DFT results

| crystal | system | functional | remark | result |
|---|---|---|---|---|
| amorphous InGaZnO$_4$ quenched at 270 K/ps | O atom (of those within 4 Å) whose 1s level changes most at an O vacancy (charge +2) | r2SCAN with a full core hole | such values missed their lab check; a learned potential made the glass; some sites aren't minima in HSE06; some sites include a lasting rearrangement of the glass | O K-edge absorption onset averaged over the 6 sites bonded to 1 In and 2 Ga (0.25 Mb threshold, 1 eV broadening, calibrated to the measured ZnO peak) 532.26 eV; photon energy at which the O K-edge absorption cross-section rises to 0.25 Mb (mean of the 5 sites where the absorber is bonded to 1 In, 1 Ga and 2 Zn, 1 eV broadening, calibrated on the experimental ZnO peak) 532.08 eV; 34-site mean of the normalised first moment M$_1$/M$_0$ of the O K-edge XAS (528–548 eV integration window, 1 eV broadening, calibrated against the measured ZnO peak) 538.50 eV; centre of gravity of the oxygen K-edge X-ray absorption from 528 to 548 eV, with 1 eV broadening and the energy scale set by the measured ZnO peak, smallest of 34 site values 538.05 eV; centroid energy E$_c$ of the O K-edge X-ray absorption spectrum (integration window 528–548 eV, 1 eV broadening, measured ZnO peak as energy calibrant, largest value for 34 sites) 538.87 eV; 1σ of the O K-edge XANES centroid (N = 34 sites) 0.21 eV |
| amorphous Ga-Zn-O with Ga:Zn = 2:1 | O atom (neighbours Ga at 1.86 Å (which has 4 O), Zn at 2.03 Å (4 O), Zn at 2.05 Å (4 O), Zn at 2.11 Å (5 O)), defect-free, melt-quenched sample 5, broadened by 1 eV, energy scale aligned to the experimental peak of ZnO | r2SCAN with a full core hole | such values missed their lab check; a learned potential made the glass | O K-edge onset energy (σ = 0.25 Mb) 532.43 eV; centre of gravity of the oxygen K-edge X-ray absorption spectrum over 528–548 eV 538.69 eV; E$_{peak}$ (O K-edge XAS, peak 1 of 3) 534.9 eV; photon energy of O K-edge absorption peak 2 of 3 538.3 eV; photon energy at the 3rd of 3 O K-edge absorption maxima 543.1 eV |
| amorphous In-Ga-O with In:Ga = 3:1 | O atom (neighbours In at 2.14 Å (which has 4 O), In at 2.21 Å (6 O), In at 2.27 Å (5 O), In at 2.27 Å (6 O); 2.16 Å from the defect) at an O vacancy (charge +2; the missing O was bonded to 3 In and 1 Ga; nearest metals In at 2.1 Å, In at 2.2 Å, In at 2.6 Å, Ga at 2.6 Å and In at 3.6 Å), spectral broadening 1 eV, measured ZnO peak used as the energy calibration standard | LAK with a full core hole on r2SCAN geometries | such values missed their lab check; a learned potential made the glass | O K-edge onset energy (σ = 0.25 Mb) 531.84 eV; centre of gravity of the oxygen K-edge X-ray absorption spectrum over 528–548 eV 537.79 eV; E$_{peak}$ (O K-edge XAS, peak 1 of 2) 533.6 eV; photon energy of O K-edge absorption peak 2 of 2 537.0 eV |
| amorphous Ga-Zn-O with Ga:Zn = 1:1 | O atom (neighbours Ga at 1.90 Å (which has 4 O), Zn at 1.99 Å (4 O), Zn at 2.15 Å (5 O), Zn at 2.21 Å (4 O); 2.55 Å from the defect) at an O vacancy (charge 0; the missing O was bonded to 2 Ga and 1 Zn; nearest metals Zn at 1.5 Å, Ga at 1.6 Å, Ga at 2.5 Å, Zn at 3.0 Å and Ga at 3.3 Å), spectral broadening 1 eV, measured ZnO peak used as the energy calibration standard | r2SCAN with a full core hole | such values missed their lab check; a learned potential made the glass | O K-edge onset energy (σ = 0.25 Mb) 531.87 eV; centre of gravity of the oxygen K-edge X-ray absorption spectrum over 528–548 eV 538.35 eV; E$_{peak}$ (O K-edge XAS, peak 1 of 4) 533.1 eV; photon energy of O K-edge absorption peak 2 of 4 535.2 eV; photon energy at the 3rd of 4 O K-edge absorption maxima 539.5 eV; energy of the 4th of 4 peaks in the oxygen K-edge X-ray absorption spectrum 544.3 eV |
| amorphous In-Ga-Zn-O (In:Ga:Zn = 1:3:6) | O atom (neighbours Zn at 1.86 Å (which has 4 O), Zn at 1.89 Å (4 O), Zn at 1.89 Å (4 O)), defect-free, melt-quenched sample 7, broadened by 1 eV, energy scale aligned to the experimental peak of ZnO | r2SCAN with half a core hole | such values missed their lab check; a learned potential made the glass | O K-edge onset energy (σ = 0.25 Mb) 531.56 eV; centre of gravity of the oxygen K-edge X-ray absorption spectrum over 528–548 eV 539.01 eV; E$_{peak}$ (O K-edge XAS, peak 1 of 5) 533.5 eV; photon energy of O K-edge absorption peak 2 of 5 536.3 eV; photon energy at the 3rd of 5 O K-edge absorption maxima 537.9 eV; energy of the 4th of 5 peaks in the oxygen K-edge X-ray absorption spectrum 541.9 eV |
| amorphous In-Ga-O with In:Ga = 1:5 | O atom (neighbours Ga at 1.91 Å (which has 5 O), In at 2.12 Å (6 O), In at 2.13 Å (5 O); 2.78 Å from the defect) at an O vacancy (charge 0; the missing O was bonded to 1 In and 2 Ga; nearest metals In at 1.5 Å, Ga at 1.8 Å, Ga at 2.5 Å, Ga at 3.4 Å and Ga at 3.7 Å), spectral broadening 1 eV, measured ZnO peak used as the energy calibration standard | r2SCAN with a full core hole | such values missed their lab check; a learned potential made the glass | O K-edge onset energy (σ = 0.25 Mb) 531.60 eV; centre of gravity of the oxygen K-edge X-ray absorption spectrum over 528–548 eV 538.60 eV; E$_{peak}$ (O K-edge XAS, peak 1 of 4) 533.0 eV; photon energy of O K-edge absorption peak 2 of 4 535.3 eV; photon energy at the 3rd of 4 O K-edge absorption maxima 539.1 eV; energy of the 4th of 4 peaks in the oxygen K-edge X-ray absorption spectrum 543.1 eV |
| amorphous Ga-Zn oxide (Ga:Zn = 5:1) | O atom (neighbours Ga at 1.91 Å (which has 4 O), Ga at 1.92 Å (4 O), Ga at 1.95 Å (5 O); 1.63 Å from the defect) at an O vacancy (charge +2; the missing O was bonded to 2 Ga and 1 Zn; nearest metals Ga at 1.8 Å, Zn at 2.4 Å, Ga at 2.5 Å, Ga at 3.2 Å and Ga at 3.5 Å), 1 eV broadening, energy scale calibrated to ZnO's measured peak | LAK with a full core hole on r2SCAN geometries | such values missed their lab check; a learned potential made the glass | O K-edge onset energy (σ = 0.25 Mb) 532.41 eV; centre of gravity of the oxygen K-edge X-ray absorption spectrum over 528–548 eV 538.69 eV; E$_{peak}$ (O K-edge XAS, peak 1 of 3) 533.9 eV; photon energy of O K-edge absorption peak 2 of 3 537.0 eV; photon energy at the 3rd of 3 O K-edge absorption maxima 540.4 eV |
| amorphous In-Zn oxide (In:Zn = 1:1) | O atom (neighbours Zn at 1.99 Å (which has 4 O), In at 2.10 Å (6 O), In at 2.23 Å (6 O), In at 2.28 Å (5 O)), defect-free, quenched sample 5, 1 eV broadening, energy scale calibrated to ZnO's measured peak | LAK with a full core hole on r2SCAN geometries | such values missed their lab check; a learned potential made the glass | O K-edge onset energy (σ = 0.25 Mb) 531.82 eV; centre of gravity of the oxygen K-edge X-ray absorption spectrum over 528–548 eV 538.18 eV; E$_{peak}$ (O K-edge XAS, peak 1 of 2) 534.0 eV; photon energy of O K-edge absorption peak 2 of 2 537.6 eV |
| amorphous In-Ga-Zn-O (In:Ga:Zn = 1:3:2) | O atom (neighbours Ga at 1.82 Å (which has 4 O), Zn at 1.90 Å (4 O), In at 2.18 Å (5 O); 3.05 Å from the defect) at an O vacancy (charge 0; the missing O was bonded to 2 Ga and 1 Zn; nearest metals Ga at 1.7 Å, Ga at 1.7 Å, Zn at 2.8 Å, Ga at 3.2 Å and Ga at 3.3 Å), spectral broadening 1 eV, measured ZnO peak used as the energy calibration standard | r2SCAN with half a core hole | such values missed their lab check; a learned potential made the glass | O K-edge onset energy (σ = 0.25 Mb) 531.94 eV; centre of gravity of the oxygen K-edge X-ray absorption spectrum over 528–548 eV 538.80 eV; E$_{peak}$ (O K-edge XAS, peak 1 of 2) 533.3 eV; photon energy of O K-edge absorption peak 2 of 2 537.7 eV |
| amorphous In-Ga-Zn oxide (In:Ga:Zn = 1:4:1) | O atom (neighbours Ga at 1.95 Å (which has 5 O), Ga at 1.99 Å (5 O), Ga at 2.01 Å (5 O), Ga at 2.08 Å (6 O)), defect-free, quenched sample 2, 1 eV broadening, energy scale calibrated to ZnO's measured peak | LAK with a full core hole on r2SCAN geometries | such values missed their lab check; a learned potential made the glass | O K-edge onset energy (σ = 0.25 Mb) 533.04 eV; centre of gravity of the oxygen K-edge X-ray absorption spectrum over 528–548 eV 539.08 eV; E$_{peak}$ (O K-edge XAS, peak 1 of 2) 534.8 eV; photon energy of O K-edge absorption peak 2 of 2 541.0 eV |
| amorphous In-Ga-Zn-O (In:Ga:Zn = 3:1:1) | O atom (neighbours Zn at 2.07 Å (which has 4 O), In at 2.10 Å (5 O), In at 2.27 Å (4 O), In at 2.29 Å (6 O); 1.7 Å from the defect) at an O vacancy (charge +2; the missing O was bonded to 2 In and 2 Zn; nearest metals In at 2.0 Å, In at 2.2 Å, Zn at 2.6 Å, Zn at 2.9 Å and Zn at 3.1 Å), spectral broadening 1 eV, measured ZnO peak used as the energy calibration standard | r2SCAN with a full core hole | such values missed their lab check; a learned potential made the glass; includes a lasting rearrangement of the glass | O K-edge onset energy (σ = 0.25 Mb) 531.21 eV; centre of gravity of the oxygen K-edge X-ray absorption spectrum over 528–548 eV 538.31 eV; E$_{peak}$ (O K-edge XAS, peak 1 of 4) 532.8 eV; photon energy of O K-edge absorption peak 2 of 4 535.1 eV; photon energy at the 3rd of 4 O K-edge absorption maxima 539.2 eV; energy of the 4th of 4 peaks in the oxygen K-edge X-ray absorption spectrum 544.7 eV |
| amorphous In-Ga-Zn oxide (In:Ga:Zn = 2:1:1) | O atom (neighbours Ga at 1.83 Å (which has 4 O), In at 2.13 Å (5 O), In at 2.16 Å (6 O)), defect-free, quenched sample 5, 1 eV broadening, energy scale calibrated to ZnO's measured peak | r2SCAN with a full core hole | such values missed their lab check; a learned potential made the glass | O K-edge onset energy (σ = 0.25 Mb) 531.85 eV; centre of gravity of the oxygen K-edge X-ray absorption spectrum over 528–548 eV 538.23 eV; E$_{peak}$ (O K-edge XAS, peak 1 of 4) 533.5 eV; photon energy of O K-edge absorption peak 2 of 4 535.1 eV; photon energy at the 3rd of 4 O K-edge absorption maxima 536.7 eV; energy of the 4th of 4 peaks in the oxygen K-edge X-ray absorption spectrum 540.0 eV |
| amorphous form of Ga$_2$O$_3$ | O atom (neighbours Ga at 1.83 Å (which has 4 O), Ga at 1.86 Å (4 O), Ga at 1.92 Å (5 O)), defect-free, melt-quenched sample 5, broadened by 1 eV, energy scale aligned to the experimental peak of ZnO | LAK with a full core hole on r2SCAN geometries | such values missed their lab check; a learned potential made the glass | O K-edge onset energy (σ = 0.25 Mb) 533.28 eV; centre of gravity of the oxygen K-edge X-ray absorption spectrum over 528–548 eV 538.76 eV; E$_{peak}$ (O K-edge XAS, peak 1 of 2) 535.7 eV; photon energy of O K-edge absorption peak 2 of 2 537.7 eV |
| amorphous In-Ga-Zn-O (In:Ga:Zn = 2:1:3) | O atom (neighbours Zn at 2.02 Å (which has 4 O), Zn at 2.04 Å (4 O), In at 2.12 Å (5 O), Zn at 2.21 Å (5 O); 2.69 Å from the defect) at an O vacancy (charge +2; the missing O was bonded to 2 In and 1 Zn; nearest metals Zn at 2.1 Å, In at 2.2 Å, In at 2.3 Å, In at 3.3 Å and Zn at 3.5 Å), spectral broadening 1 eV, measured ZnO peak used as the energy calibration standard | r2SCAN with half a core hole | such values missed their lab check; a learned potential made the glass | O K-edge onset energy (σ = 0.25 Mb) 530.97 eV; centre of gravity of the oxygen K-edge X-ray absorption spectrum over 528–548 eV 538.51 eV; E$_{peak}$ (O K-edge XAS, peak 1 of 2) 533.9 eV; photon energy of O K-edge absorption peak 2 of 2 539.9 eV |
| amorphous In-Ga-Zn-O (In:Ga:Zn = 2:1:2) | O atom (neighbours Ga at 1.89 Å (which has 4 O), In at 2.20 Å (5 O), In at 2.23 Å (6 O), In at 2.35 Å (5 O)), defect-free, melt-quenched sample 5, broadened by 1 eV, energy scale aligned to the experimental peak of ZnO | r2SCAN with half a core hole | such values missed their lab check; a learned potential made the glass | O K-edge onset energy (σ = 0.25 Mb) 531.35 eV; centre of gravity of the oxygen K-edge X-ray absorption spectrum over 528–548 eV 538.90 eV; E$_{peak}$ (O K-edge XAS, peak 1 of 4) 533.6 eV; photon energy of O K-edge absorption peak 2 of 4 539.5 eV; photon energy at the 3rd of 4 O K-edge absorption maxima 544.2 eV; energy of the 4th of 4 peaks in the oxygen K-edge X-ray absorption spectrum 547.4 eV |
| amorphous In-Ga-Zn-O (In:Ga:Zn = 4:1:1) | O atom (neighbours Ga at 1.94 Å (which has 5 O), In at 2.11 Å (5 O), In at 2.13 Å (5 O)), defect-free, melt-quenched sample 5, broadened by 1 eV, energy scale aligned to the experimental peak of ZnO | LAK with a full core hole on r2SCAN geometries | such values missed their lab check; a learned potential made the glass | O K-edge onset energy (σ = 0.25 Mb) 530.93 eV; centre of gravity of the oxygen K-edge X-ray absorption spectrum over 528–548 eV 538.51 eV; E$_{peak}$ (O K-edge XAS, peak 1 of 4) 531.9 eV; photon energy of O K-edge absorption peak 2 of 4 534.0 eV; photon energy at the 3rd of 4 O K-edge absorption maxima 539.2 eV; energy of the 4th of 4 peaks in the oxygen K-edge X-ray absorption spectrum 545.5 eV |
| amorphous In-Zn oxide (In:Zn = 1:5) | O atom (neighbours Zn at 1.90 Å (which has 4 O), Zn at 1.92 Å (4 O), Zn at 1.96 Å (4 O), In at 2.22 Å (5 O)), defect-free, quenched sample 1, 1 eV broadening, energy scale calibrated to ZnO's measured peak | r2SCAN with a full core hole | such values missed their lab check; a learned potential made the glass | O K-edge onset energy (σ = 0.25 Mb) 532.37 eV; centre of gravity of the oxygen K-edge X-ray absorption spectrum over 528–548 eV 538.61 eV; photon energy at the only peak of the oxygen K-edge X-ray absorption spectrum 534.3 eV |
| amorphous In-Ga-Zn-O (In:Ga:Zn = 3:2:1) | O atom (neighbours Ga at 1.86 Å (which has 4 O), In at 2.19 Å (6 O), In at 2.36 Å (6 O), In at 2.54 Å (6 O)), defect-free, melt-quenched sample 8, broadened by 1 eV, energy scale aligned to the experimental peak of ZnO | r2SCAN with half a core hole | such values missed their lab check; a learned potential made the glass | O K-edge onset energy (σ = 0.25 Mb) 531.55 eV; centre of gravity of the oxygen K-edge X-ray absorption spectrum over 528–548 eV 538.44 eV; E$_{peak}$ (O K-edge XAS, peak 1 of 3) 533.9 eV; photon energy of O K-edge absorption peak 2 of 3 536.6 eV; photon energy at the 3rd of 3 O K-edge absorption maxima 544.7 eV |
| amorphous In-Zn oxide (In:Zn = 1:2) | O atom (neighbours Zn at 1.98 Å (which has 4 O), Zn at 1.99 Å (4 O), Zn at 2.00 Å (4 O), In at 2.08 Å (5 O); 2.38 Å from the defect) at an O vacancy (charge +2; the missing O was bonded to 2 In and 2 Zn; nearest metals In at 2.4 Å, Zn at 2.5 Å, Zn at 2.7 Å, In at 2.8 Å and Zn at 2.9 Å), 1 eV broadening, energy scale calibrated to ZnO's measured peak | r2SCAN with a full core hole | such values missed their lab check; a learned potential made the glass; includes a lasting rearrangement of the glass | O K-edge onset energy (σ = 0.25 Mb) 531.58 eV; centre of gravity of the oxygen K-edge X-ray absorption spectrum over 528–548 eV 538.89 eV; E$_{peak}$ (O K-edge XAS, peak 1 of 5) 534.2 eV; photon energy of O K-edge absorption peak 2 of 5 536.0 eV; photon energy at the 3rd of 5 O K-edge absorption maxima 537.7 eV; energy of the 4th of 5 peaks in the oxygen K-edge X-ray absorption spectrum 543.9 eV |
| amorphous In-Ga-Zn-O (In:Ga:Zn = 3:1:2) | O atom (neighbours Ga at 1.90 Å (which has 5 O), Zn at 1.99 Å (4 O), Zn at 2.08 Å (5 O), In at 2.48 Å (6 O)), defect-free, melt-quenched sample 5, broadened by 1 eV, energy scale aligned to the experimental peak of ZnO | r2SCAN with half a core hole | such values missed their lab check; a learned potential made the glass | O K-edge onset energy (σ = 0.25 Mb) 532.19 eV; centre of gravity of the oxygen K-edge X-ray absorption spectrum over 528–548 eV 538.84 eV; E$_{peak}$ (O K-edge XAS, peak 1 of 2) 534.9 eV; photon energy of O K-edge absorption peak 2 of 2 538.8 eV |
| amorphous In-Zn oxide (In:Zn = 2:1) | O atom (neighbours In at 2.04 Å (which has 6 O), In at 2.05 Å (5 O), In at 2.11 Å (5 O)), defect-free, quenched sample 8, 1 eV broadening, energy scale calibrated to ZnO's measured peak | r2SCAN with half a core hole | such values missed their lab check; a learned potential made the glass | O K-edge onset energy (σ = 0.25 Mb) 531.42 eV; centre of gravity of the oxygen K-edge X-ray absorption spectrum over 528–548 eV 538.47 eV; E$_{peak}$ (O K-edge XAS, peak 1 of 2) 533.0 eV; photon energy of O K-edge absorption peak 2 of 2 536.5 eV |
| amorphous In-Ga-O with In:Ga = 2:1 | O atom (neighbours Ga at 2.07 Å (which has 6 O), In at 2.11 Å (6 O), In at 2.14 Å (6 O), In at 2.42 Å (7 O); 3.67 Å from the defect) at an O vacancy (charge +2; the missing O was bonded to 2 In and 2 Ga; nearest metals In at 1.8 Å, Ga at 2.1 Å, In at 2.2 Å, Ga at 2.6 Å and Ga at 3.4 Å), spectral broadening 1 eV, measured ZnO peak used as the energy calibration standard | LAK with a full core hole on r2SCAN geometries | such values missed their lab check; a learned potential made the glass; includes a lasting rearrangement of the glass | O K-edge onset energy (σ = 0.25 Mb) 531.86 eV; centre of gravity of the oxygen K-edge X-ray absorption spectrum over 528–548 eV 538.34 eV; E$_{peak}$ (O K-edge XAS, peak 1 of 2) 534.0 eV; photon energy of O K-edge absorption peak 2 of 2 537.3 eV |
| amorphous In-Ga-O with In:Ga = 1:2 | O atom (neighbours Ga at 1.91 Å (which has 6 O), In at 2.09 Å (5 O), In at 2.23 Å (6 O)), defect-free, melt-quenched sample 7, broadened by 1 eV, energy scale aligned to the experimental peak of ZnO | r2SCAN with a full core hole | such values missed their lab check; a learned potential made the glass | O K-edge onset energy (σ = 0.25 Mb) 531.46 eV; centre of gravity of the oxygen K-edge X-ray absorption spectrum over 528–548 eV 538.77 eV; E$_{peak}$ (O K-edge XAS, peak 1 of 4) 534.4 eV; photon energy of O K-edge absorption peak 2 of 4 536.1 eV; photon energy at the 3rd of 4 O K-edge absorption maxima 540.5 eV; energy of the 4th of 4 peaks in the oxygen K-edge X-ray absorption spectrum 546.5 eV |
| amorphous Ga-Zn-O with Ga:Zn = 1:5 | O atom (neighbours Zn at 1.92 Å (which has 3 O), Zn at 1.95 Å (4 O), Zn at 2.01 Å (4 O), Zn at 2.20 Å (4 O)), defect-free, melt-quenched sample 2, broadened by 1 eV, energy scale aligned to the experimental peak of ZnO | LAK with a full core hole on r2SCAN geometries | such values missed their lab check; a learned potential made the glass | O K-edge onset energy (σ = 0.25 Mb) 531.69 eV; centre of gravity of the oxygen K-edge X-ray absorption spectrum over 528–548 eV 538.33 eV; E$_{peak}$ (O K-edge XAS, peak 1 of 3) 532.8 eV; photon energy of O K-edge absorption peak 2 of 3 536.9 eV; photon energy at the 3rd of 3 O K-edge absorption maxima 542.0 eV |